Computed values

r2SCAN meta-GGA run on zinc nickel oxide (ZnNi2O4) (I4_1/a), (101) face, half a plane of Ni termination above Zn finished: specific surface energy = 1.48 J/m²
r2SCAN meta-GGA run on cesium copper selenide (CsCu5Se3) (Pmma), (101) face, Cu termination above Se, from the bulk band edges finished: E_vac − E_CBM = 3.35 eV